| Compound | System | Theory | Remark | Solute-induced change in the work of separation per solute atom in the Rice-Wang model, solute staying where cleavage leaves it (negative = embrittling) [eV] |
|---|---|---|---|---|
| Cr segregated at the Σ5 (310)[001] symmetric tilt grain boundary in fcc Cu | area per solute atom of 0.81 nm² | RPBE | only its sign in r2SCAN was checked against measurements | 0.56 |